DFT results

When cubic barium scandium gold selenide Ba2ScAuSe6 in #225 is calculated with MACE-MPA-0 (machine-learned potential) (remark: without LO-TO splitting), the highest Γ-point phonon frequency is 222 cm-1.
We ran B3LYP on monoclinic BiAs3Se6 in #11 (+1.5% biaxial strain in the (001) plane, other dimensions held) and found that its calculated E_gap is 1.47 eV.
We ran DFT (PBEsol) on orthorhombic Ta-V-Rh compound Ta3VRh2 in #42 and found that its density of states within about 0.2 eV of the Fermi energy is 0.821 states/eV per atom.
When tetragonal rubidium manganese sulfide RbMnS2 in #119 is calculated with DFT (PBEsol) (remark: not the ground state), the density is 3.618 g/cc, the nearest-neighbor distance averaged over all atoms is 2.542 angstrom, the lattice parameter a is 3.737 angstrom, the unit-cell parameter c is 13.45 angstrom and the average S-site bond length (2 nearest neighbors) is 2.270 angstrom.
We ran DFT (PBEsol) on tetragonal barium titanium ruthenium oxide Ba2TiRuO6 in #123 (P4/mmm order with 67% unlike pairs) and found that its mean atomic volume is 12.4 Å³ per atom.
When the aluminum nitride AlN (+2.25% shear strain between [11-20] and [1-100]) is calculated with HSE06 hybrid DFT, the effective mass of electrons is 0.30 m0.
We ran PET-OMat-S (machine-learned potential) on cubic calcium copper titanium hydride CaCuTiH6 in #216 and found that its longitudinal sound velocity vl (polycrystalline) is 5.863 km/s, its transverse acoustic velocity vT in polycrystalline form is 3.031 km/s and its elastic Debye temperature θD is 454.6 K.
When tetragonal calcium lanthanum selenide CaLaSe2 in #123 is calculated with PBEsol+SOC, the second-order elastic constant C13 is 17.58 GPa, the second-order elastic constant C33 is 158.4 GPa, the second-order elastic constant C44 is 22.42 GPa, the polycrystalline Poisson's ratio ν (Hill average) is 0.265, the longitudinal sound velocity vl (polycrystalline) is 4.633 km/s and the transverse acoustic velocity vT in polycrystalline form is 2.621 km/s.
We ran HSE06 hybrid DFT on orthorhombic niobium nickel silicide NbNiSi3 in #65 and found that its mean atomic volume is 14.1 Å³ per atom.
When double perovskite LiLa2NbO6 is calculated with r2SCAN meta-GGA, the calculated E_gap is 3.95 eV.
When monoclinic Sc2FeRu3C2P2 in #8 (-0.8% biaxial strain in the (100) plane) is calculated with PBEsol+DMFT, the long-time d-shell moment in the paramagnet (maximum over sites) is 0.189 μ_B, the max. instantaneous d moment is 1.709 μ_B and the quasiparticle mass renormalisation is 1.149.
When PbGeSi4N8 in I-4 (+1.5% shear strain between [100] and [001]) is calculated with HSE06 hybrid DFT, the calculated E_gap is 3.36 eV.
When B2 CaO (at 4 GPa) is calculated with SCAN+rVV10, the mh* (harmonic average over directions) is 0.717 m0.
When rhombohedral SnSi7C3Ge5 in #160 (+1.5% shear strain between [1-100] and [11-20]) is calculated with HSE06 hybrid DFT, the calculated E_gap is 0.00 eV.
When orthorhombic PbCd4S3Se2 in #44 is calculated with HSE06 hybrid DFT, the effective mass of electrons is 0.23 m0.
We ran WC on Fe4CoGa2 in R-3m and found that its total magnetic moment per atom is 1.22 Bohr magnetons per atom.
When NbMo2PtSe8 in P2/m is calculated with SOGGA, the density of states within about 0.4 eV of the Fermi energy is 0.635 states/eV per atom.
We ran r²SCAN+D3(BJ) on monoclinic Pt2S2SeTe in #11 (at 2 GPa) and found that its mean atomic volume is 19.8 Å³ per atom.
When LiH in Fm-3m is calculated with HSE06@PBE, the calculated E_gap is 3.98 eV.
When monoclinic copper mercury indium sulfide CuHg2InS4 in #8 is calculated with PET-MAD-S 1.6 (machine-learned potential), the isotropic shear modulus μ (Hill approximation) is 17.69 GPa, the Hill Young's modulus EH is 48.17 GPa, the polycrystalline Poisson's ratio ν (Hill average) is 0.362, the longitudinal sound velocity vl (polycrystalline) is 3.615 km/s, the transverse acoustic velocity vT in polycrystalline form is 1.682 km/s and the elastic Debye temperature θD is 196.9 K.
We ran r2SCAN meta-GGA on WRuIr2O8 in Cmm2 (+1% uniaxial strain along [100]) and found that its lattice parameter a is 6.520 angstrom, its lattice constant b is 6.578 angstrom, its unit-cell parameter c is 6.156 angstrom, its density is 10.03 g/cc, its nearest-neighbor distance averaged over all atoms is 1.955 angstrom and its shortest bond length from Ru to its first coordination sphere is 1.964 angstrom.
When tetragonal Ta-Ag-In compound Ta5AgIn4 in #123 (at 16 GPa) is calculated with r2SCAN meta-GGA (remark: doubtful), the reflectance at 589 nm is 59.49 %, the RI at 589 nm is 2.362, the Im(ñ) at 589 nm is 3.467 and the Im(ñ) at 193 nm is 2.365.
We ran HSE06 hybrid DFT on hexagonal iron silicide FeSi2 in #191 and found that its maximum site-projected spin moment is 3.058 μ_B.
We ran DFT (PBEsol) on monoclinic strontium iron copper oxide Sr2FeCuO4 in #12 (at 1.5 GPa) and found that its total magnetic moment per atom is 0.00 Bohr magnetons per atom.
When rhombohedral mercury cadmium zinc telluride HgCd3Zn4Te8 in #160 (+3.6% shear strain between [0001] and [1-100]) is calculated with GLLB-SC, the mh* (harmonic average over directions) is 0.179 m0.
When cubic Ti-Zn-Ga compound Ti6ZnGa in #200 (+4.5% biaxial strain in the (001) plane) is calculated with r2SCAN meta-GGA, the density of states within about 0.2 eV of the Fermi energy is 1.019 states/eV per atom, the ΔE vs. the undeformed cell is 46.62 meV atom⁻¹ and the average in-plane stress (σxx + σyy)/2 (tensile > 0) is 9.783 GPa.
We ran SG4 on tetragonal calcium lead telluride CaPbTe2 in #123 and found that its calculated minimum direct band gap is 0.921 eV.
We ran rSCAN on tetragonal barium copper gold antimonide Ba4CuAuSb2 in #123 and found that its effective mass of electrons is 0.19 m0.
When rhombohedral indium gallium nitride In6GaN7 in #146 (+1.2% uniaxial strain along [1-100]) is calculated with GFN1-xTB (tight binding), the mean atomic volume is 16.7 Å³ per atom.
We ran HISS on hexagonal barium platinum germanide BaPt2Ge in #194 and found that its mean atomic volume is 23.5 Å³ per atom.
We ran DFT (PBEsol) on orthorhombic barium gallium silicide Ba4Ga3Si in #25 and found that its calculated E_gap is 0.00 eV.
We ran r2SCAN meta-GGA on trigonal molybdenum tin platinum selenide MoSnPt3Se10 in #156 (remark: doubtful: it includes the strain energy of another functional's geometry) and found that its formation energy per atom is -0.41 eV per atom.